Within r²SCAN+rVV10, Bi$_6$WO$_{12}$ in R-3, rhombohedral is found to have a √⟨u_c²⟩ of Bi at 298 K of 0.085 angstrom, a root-mean-square displacement of bismuth perpendicular to the c axis at 298 K of 0.083 angstrom, a √⟨u_c²⟩ of W at 298 K of 0.063 angstrom, a root-mean-square displacement of tungsten perpendicular to the c axis at 298 K of 0.077 angstrom, a √⟨u_c²⟩ of O at 298 K of 0.101 angstrom and a root-mean-square displacement of oxygen perpendicular to the c axis at 298 K of 0.113 angstrom.
Within r²SCAN+U, Fe$_2$F$_5$·2H$_2$O in C2/c, monoclinic is found to have an rms displacement u$_{rms}$ of H along [100] at T = 298 K of 0.220 angstrom, a root-mean-square displacement of hydrogen atoms along b at 298 K of 0.179 angstrom, a √⟨u_c²⟩ of H at 298 K of 0.169 angstrom, an rms displacement u$_{rms}$ of F along [100] at T = 298 K of 0.123 angstrom, a root-mean-square displacement of fluorine atoms along b at 298 K of 0.135 angstrom and a √⟨u_c²⟩ of F at 298 K of 0.113 angstrom.
Within r2SCAN, post-perovskite CaPtO$_3$ is found to have an rms displacement u$_{rms}$ of Ca along [100] at T = 298 K of 0.067 angstrom, a root-mean-square displacement of calcium atoms along b at 298 K of 0.073 angstrom, a √⟨u_c²⟩ of Ca at 298 K of 0.079 angstrom, an rms displacement u$_{rms}$ of Pt along [100] at T = 298 K of 0.046 angstrom, a root-mean-square displacement of platinum atoms along b at 298 K of 0.053 angstrom and a √⟨u_c²⟩ of Pt at 298 K of 0.051 angstrom.
Within r²SCAN+rVV10, CsRbAuSb in P2$_1$/m, monoclinic is found to have an rms displacement u$_{rms}$ of Au along [100] at T = 298 K of 0.183 angstrom, a root-mean-square displacement of gold atoms along b at 298 K of 0.175 angstrom, a √⟨u_c²⟩ of Au at 298 K of 0.175 angstrom, an rms displacement u$_{rms}$ of Sb along [100] at T = 298 K of 0.186 angstrom, a root-mean-square displacement of antimony atoms along b at 298 K of 0.162 angstrom and a √⟨u_c²⟩ of Sb at 298 K of 0.160 angstrom.
Within r²SCAN+rVV10, KAl2Br7 in P21/c is found to have an rms displacement u$_{rms}$ of K along [100] at T = 298 K of 0.215 angstrom, a root-mean-square displacement of potassium atoms along b at 298 K of 0.293 angstrom, a √⟨u_c²⟩ of K at 298 K of 0.194 angstrom, an rms displacement u$_{rms}$ of Al along [100] at T = 298 K of 0.174 angstrom, a root-mean-square displacement of aluminum atoms along b at 298 K of 0.177 angstrom and a √⟨u_c²⟩ of Al at 298 K of 0.177 angstrom.
Within r2SCAN, m-MgB$_{12}$C$_2$ is found to have an rms displacement u$_{rms}$ of Mg along [100] at T = 298 K of 0.071 angstrom, a root-mean-square displacement of magnesium atoms along b at 298 K of 0.080 angstrom, a √⟨u_c²⟩ of Mg at 298 K of 0.071 angstrom, an rms displacement u$_{rms}$ of B along [100] at T = 298 K of 0.055 angstrom, a root-mean-square displacement of boron atoms along b at 298 K of 0.056 angstrom and a √⟨u_c²⟩ of B at 298 K of 0.055 angstrom.
Within r2SCAN, Ba6Y2W3O18 in R-3m is found to have a √⟨u_c²⟩ of Ba at 298 K of 0.089 angstrom, a root-mean-square displacement of barium perpendicular to the c axis at 298 K of 0.089 angstrom, a √⟨u_c²⟩ of Y at 298 K of 0.061 angstrom, a root-mean-square displacement of yttrium perpendicular to the c axis at 298 K of 0.060 angstrom, a √⟨u_c²⟩ of W at 298 K of 0.058 angstrom and a root-mean-square displacement of tungsten perpendicular to the c axis at 298 K of 0.058 angstrom.
Within r2SCAN, SrLa$_2$HfO$_6$ in R3, rhombohedral is found to have a √⟨u_c²⟩ of Sr at 298 K of 0.089 angstrom, a root-mean-square displacement of strontium perpendicular to the c axis at 298 K of 0.078 angstrom, a √⟨u_c²⟩ of La at 298 K of 0.088 angstrom, a root-mean-square displacement of lanthanum perpendicular to the c axis at 298 K of 0.075 angstrom, a √⟨u_c²⟩ of Hf at 298 K of 0.074 angstrom and a root-mean-square displacement of hafnium perpendicular to the c axis at 298 K of 0.063 angstrom.
Within r²SCAN+rVV10, In4S3 in Pnnm is found to have an rms displacement u$_{rms}$ of In along [100] at T = 298 K of 0.134 angstrom, a root-mean-square displacement of indium atoms along b at 298 K of 0.149 angstrom, a √⟨u_c²⟩ of In at 298 K of 0.143 angstrom, an rms displacement u$_{rms}$ of S along [100] at T = 298 K of 0.127 angstrom, a root-mean-square displacement of sulfur atoms along b at 298 K of 0.130 angstrom and a √⟨u_c²⟩ of S at 298 K of 0.106 angstrom.
BaBPO$_5$ in P3$_2$21, trigonal was studied in r2SCAN, where its √⟨u_c²⟩ of Ba at 298 K equals 0.081 angstrom, its root-mean-square displacement of barium perpendicular to the c axis at 298 K equals 0.087 angstrom, its √⟨u_c²⟩ of B at 298 K equals 0.070 angstrom, its root-mean-square displacement of boron perpendicular to the c axis at 298 K equals 0.081 angstrom, its √⟨u_c²⟩ of P at 298 K equals 0.068 angstrom and its root-mean-square displacement of phosphorus perpendicular to the c axis at 298 K equals 0.077 angstrom.
Mn2As in P4/nmm was studied in r2SCAN, where its √⟨u_c²⟩ of Mn at 298 K equals 0.088 angstrom, its root-mean-square displacement of manganese perpendicular to the c axis at 298 K equals 0.104 angstrom, its √⟨u_c²⟩ of As at 298 K equals 0.077 angstrom and its root-mean-square displacement of arsenic perpendicular to the c axis at 298 K equals 0.088 angstrom.
Within r2SCAN, RuSiP$_3$O$_{11}$ in R-3c, rhombohedral is found to have a √⟨u_c²⟩ of O at 298 K of 0.100 angstrom and a root-mean-square displacement of oxygen perpendicular to the c axis at 298 K of 0.096 angstrom.
chalcopyrite MgSnP$_2$ was studied in r2SCAN, where its √⟨u_c²⟩ of Mg at 298 K equals 0.114 angstrom, its root-mean-square displacement of magnesium perpendicular to the c axis at 298 K equals 0.109 angstrom, its √⟨u_c²⟩ of Sn at 298 K equals 0.092 angstrom, its root-mean-square displacement of tin perpendicular to the c axis at 298 K equals 0.096 angstrom, its √⟨u_c²⟩ of P at 298 K equals 0.099 angstrom and its root-mean-square displacement of phosphorus perpendicular to the c axis at 298 K equals 0.097 angstrom.
Within r2SCAN, LaMgAuP2 in P3m1 is found to have a √⟨u_c²⟩ of P at 298 K of 0.085 angstrom and a root-mean-square displacement of phosphorus perpendicular to the c axis at 298 K of 0.083 angstrom.
InGeSe$_3$ in P-31m, trigonal was studied in r²SCAN+rVV10, where its √⟨u_c²⟩ of In at 298 K equals 0.154 angstrom, its root-mean-square displacement of indium perpendicular to the c axis at 298 K equals 0.103 angstrom, its √⟨u_c²⟩ of Ge at 298 K equals 0.126 angstrom, its root-mean-square displacement of germanium perpendicular to the c axis at 298 K equals 0.092 angstrom, its √⟨u_c²⟩ of Se at 298 K equals 0.129 angstrom and its root-mean-square displacement of selenium perpendicular to the c axis at 298 K equals 0.102 angstrom.
Mn$_2$Ga$_5$ in P4/mbm, tetragonal was studied in r2SCAN, where its √⟨u_c²⟩ of Mn at 298 K equals 0.074 angstrom, its root-mean-square displacement of manganese perpendicular to the c axis at 298 K equals 0.076 angstrom, its √⟨u_c²⟩ of Ga at 298 K equals 0.088 angstrom and its root-mean-square displacement of gallium perpendicular to the c axis at 298 K equals 0.085 angstrom.
Co2Si in Pnma was studied in r2SCAN, where its rms displacement u$_{rms}$ of Co along [100] at T = 298 K equals 0.063 angstrom, its root-mean-square displacement of cobalt atoms along b at 298 K equals 0.062 angstrom, its √⟨u_c²⟩ of Co at 298 K equals 0.062 angstrom, its rms displacement u$_{rms}$ of Si along [100] at T = 298 K equals 0.077 angstrom, its root-mean-square displacement of silicon atoms along b at 298 K equals 0.059 angstrom and its √⟨u_c²⟩ of Si at 298 K equals 0.069 angstrom.
CsHoZnSe$_3$ in Cmcm, orthorhombic was studied in r²SCAN+rVV10, where its rms displacement u$_{rms}$ of Cs along [100] at T = 298 K equals 0.132 angstrom, its root-mean-square displacement of cesium atoms along b at 298 K equals 0.127 angstrom, its √⟨u_c²⟩ of Cs at 298 K equals 0.176 angstrom, its rms displacement u$_{rms}$ of Ho along [100] at T = 298 K equals 0.088 angstrom, its root-mean-square displacement of holmium atoms along b at 298 K equals 0.118 angstrom and its √⟨u_c²⟩ of Ho at 298 K equals 0.090 angstrom.
Within r²SCAN+rVV10, LiAlH4 in I41/a is found to have a √⟨u_c²⟩ of Li at 298 K of 0.221 angstrom, a root-mean-square displacement of lithium perpendicular to the c axis at 298 K of 0.166 angstrom, a √⟨u_c²⟩ of Al at 298 K of 0.144 angstrom, a root-mean-square displacement of aluminum perpendicular to the c axis at 298 K of 0.113 angstrom, a √⟨u_c²⟩ of H at 298 K of 0.176 angstrom and a root-mean-square displacement of hydrogen perpendicular to the c axis at 298 K of 0.172 angstrom.
Na14Cd2O9 in P-3 was studied in r2SCAN, where its √⟨u_c²⟩ of Na at 298 K equals 0.114 angstrom, its root-mean-square displacement of sodium perpendicular to the c axis at 298 K equals 0.115 angstrom, its √⟨u_c²⟩ of Cd at 298 K equals 0.095 angstrom, its root-mean-square displacement of cadmium perpendicular to the c axis at 298 K equals 0.089 angstrom, its √⟨u_c²⟩ of O at 298 K equals 0.097 angstrom and its root-mean-square displacement of oxygen perpendicular to the c axis at 298 K equals 0.099 angstrom.
Sr$_2$Cu$_3$O$_4$Cl$_2$ in I4/mmm, tetragonal was studied in r2SCAN, where its √⟨u_c²⟩ of Cl at 298 K equals 0.132 angstrom and its root-mean-square displacement of chlorine perpendicular to the c axis at 298 K equals 0.118 angstrom.
CoVO$_4$ in Cmcm, orthorhombic was studied in r²SCAN+U, where its rms displacement u$_{rms}$ of O along [100] at T = 298 K equals 0.075 angstrom, its root-mean-square displacement of oxygen atoms along b at 298 K equals 0.074 angstrom and its √⟨u_c²⟩ of O at 298 K equals 0.073 angstrom.